DFT results

r2SCAN run on SrN₆ (Fddd) finished: theoretical smallest direct gap = 4.160 eV
r²SCAN+rVV10 run on TlBiSe₃ (R3m) finished: theoretical smallest direct gap = 0.926 eV